DFT results

Within r2SCAN+D4, the (150) surface of BiSe (Cmcm) (remark: perhaps lowered by a distortion) is found to have a surface energy σ of 0.19 J/m2.
A (11$\bar{1}$)-oriented surface of Be$_2$B$_2$PN$_5$ (No. 5) was studied in DFT (r2SCAN) (remark: may be polar), where its surface energy σ equals 2.58 J/m2.
Within DFT (r2SCAN), a (20$\bar{2}$1)-oriented surface of Ge$_3$Te$_2$O$_{12}$ (No. 174) (remark: may be polar) is found to have a surface energy σ of 0.82 J/m2.
Within DFT (r2SCAN), a (0001)-oriented surface of LiMg$_3$Pt$_2$Ga$_2$ (No. 156) is found to have a surface energy σ of 0.72 J/m2.
Within DFT (r2SCAN), a (100)-oriented surface of La$_7$Mg$_5$Hf$_3$TaO$_{24}$ (No. 1) is found to have a surface energy σ of 1.39 J/m2.
A (10$\bar{1}$1)-oriented surface of Ba$_2$GaNbO$_6$ (No. 164) was studied in DFT (r2SCAN) (remark: may be polar), where its surface energy σ equals 1.26 J/m2.
Within r2SCAN+U, a (211)-oriented surface of Al$_2$VO$_4$ (No. 91) (remark: may be polar) is found to have a surface energy σ of 2.00 J/m2.
A (01$\bar{1}$5)-oriented surface of Cr$_3$MoO$_6$ (No. 146) was studied in r2SCAN+U, where its surface energy σ equals 2.12 J/m2.
A (101)-oriented surface of La$_6$Cu$_5$Sb$_8$ (No. 82) was studied in DFT-PBEsol, where its surface energy σ equals 1.05 J/m2.
The (051) surface of Ni3GaAlSi4 (Imm2) (no spin) was studied in DFT (r2SCAN), where its surface energy σ equals 1.56 J/m2.
A (001)-oriented surface of Hf$_3$TiPoTe (No. 99) was studied in r2SCAN+D4, where its surface energy σ equals 0.16 J/m2.
Within DFT (r2SCAN), the (11-1) surface of In7Ga24IrO48 (P1) is found to have a surface energy σ of 0.66 J/m2.
The (100) surface of Sc5AgIn2 (Cmmm) was studied in DFT (r2SCAN), where its surface energy σ equals 1.16 J/m2.
Within DFT (r2SCAN), the (01-11) surface of W3Mo3Al2 (R32) is found to have a surface energy σ of 3.30 J/m2.
The (113) surface of ReGaSi (Fdd2) was studied in r2SCAN+rVV10 (remark: may be polar), where its surface energy σ equals 2.15 J/m2.
A (103)-oriented surface of NaHg$_2$GaSe$_4$ (No. 82) was studied in DFT (r2SCAN), where its surface energy σ equals 0.25 J/m2.
A (12$\bar{3}$0)-oriented surface of TlW$_3$Te$_3$ (No. 176) was studied in r2SCAN+rVV10, where its surface energy σ equals 0.32 J/m2.
The (11-23) surface of Sc2MnAl3 (R-3m) was studied in DFT (r2SCAN), where its surface energy σ equals 1.54 J/m2.
Within r2SCAN+U, a (210)-oriented surface of Cu$_3$Hf$_2$Ta$_2$O$_{12}$ (No. 201) (remark: may be polar) is found to have a surface energy σ of 1.66 J/m2.
Within r2SCAN+rVV10, a (1$\bar{2}$1)-oriented surface of NaSiSe$_2$ (No. 2) is found to have a surface energy σ of 0.39 J/m2.
A (21$\bar{3}$1)-oriented surface of Ge$_4$Te$_3$Se (No. 160) was studied in r2SCAN+rVV10, where its surface energy σ equals 0.44 J/m2.
Within DFT-PBEsol, a (11$\bar{2}$1)-oriented surface of Sr$_3$Ga$_2$Ge$_4$O$_{14}$ (strontium gallium germanate) (No. 150) (remark: may be polar) is found to have a surface energy σ of 1.10 J/m2.
A (100)-oriented surface of Cs$_2$GaAlSe$_4$ (No. 5) was studied in DFT (r2SCAN), where its surface energy σ equals 0.21 J/m2.
Within r2SCAN+rVV10, a (01$\bar{1}$)-oriented surface of Hf$_2$Ge$_8$TaMoF$_{32}$ (No. 2) (remark: perhaps lowered by a distortion) is found to have a surface energy σ of 0.22 J/m2.